Simulation summary

We ran r2SCAN meta-GGA on palladium tin phosphide (Pd5SnP) [P4/mmm, #123] and found that its density is 10.35 g/cm3, its ΔE vs. competing phases is -34 meV/atom, its cohesive energy (E_coh) is 4.42 eV/atom and its electronic density of states at the Fermi level N(E_F) is 0.43 per eV per atom.
We ran r2SCAN meta-GGA on vanadium rhenium carbide (V2ReC) [P63/mmc, #194] and found that its density is 10.75 g/cm3, its ΔE vs. competing phases is 141 meV/atom, its cohesive energy (E_coh) is 6.52 eV/atom and its electronic density of states at the Fermi level N(E_F) is 0.85 per eV per atom.
We ran r2SCAN meta-GGA on Ba2YAs3 [C2/m] and found that its density is 5.00 g/cm3, its ΔE vs. competing phases is 269 meV/atom, its cohesive energy (E_coh) is 4.00 eV/atom and its electronic density of states at the Fermi level N(E_F) is 1.15 per eV per atom.
When bismuth magnesium vanadium oxide (BiMg2VO6) [Cmcm, #63] is calculated with r2SCAN meta-GGA, the density is 5.07 g/cm3, the ΔE vs. competing phases is 6 meV/atom and the cohesive energy (E_coh) is 5.22 eV/atom. In experiments on it, the density is 5.093 g/cm³ (single crystal, calculated from X-ray cell, single-crystal X-ray diffraction).
We ran r2SCAN meta-GGA on Mn3SiN [I4/mcm, #140] and found that its density is 6.02 g/cm3, its ΔE vs. competing phases is 123 meV/atom, its cohesive energy (E_coh) is 4.24 eV/atom and its electronic density of states at the Fermi level N(E_F) is 0.48 per eV per atom.
When iridium platinum boride (IrPtB) [Fdd2, #43] is calculated with r2SCAN meta-GGA, the density is 17.62 g/cm3, the ΔE vs. competing phases is 40 meV/atom, the cohesive energy (E_coh) is 6.58 eV/atom and the electronic density of states at the Fermi level N(E_F) is 0.414 per eV per atom.
When L12 VPd3 is calculated with r2SCAN meta-GGA, the density is 10.55 g/cm3, the ΔE vs. competing phases is -6 meV/atom, the cohesive energy (E_coh) is 4.52 eV/atom and the electronic density of states at the Fermi level N(E_F) is 0.86 per eV per atom.
We ran r2SCAN meta-GGA on Ba3SrNb2O9 [P63/m] and found that its density is 5.56 g/cm3, its ΔE vs. competing phases is -28 meV/atom and its cohesive energy (E_coh) is 6.27 eV/atom.
When K2Cu3Ge5O14 [P-1, #2] is calculated with r²SCAN+U+rVV10, the density is 4.46 g/cm3 and the ΔE vs. competing phases is 26 meV/atom.
We ran r²SCAN+rVV10 on Ag2BiCuSe4 [I-4] and found that its density is 6.39 g/cm3, its ΔE vs. competing phases is 113 meV/atom, its cohesive energy (E_coh) is 3.09 eV/atom and its electronic density of states at the Fermi level N(E_F) is 0.49 per eV per atom.
We ran r2SCAN meta-GGA on yttrium indium carbide (Y6In2C) [Fm-3m, #225] and found that its density is 5.45 g/cm3, its ΔE vs. competing phases is 16 meV/atom, its cohesive energy (E_coh) is 4.66 eV/atom and its electronic density of states at the Fermi level N(E_F) is 0.55 per eV per atom.
When intermetallic Fe5GaAl2 [P4/mmm, #123] is calculated with r2SCAN meta-GGA, the density is 7.21 g/cm3 and the cohesive energy (E_coh) is 4.15 eV/atom.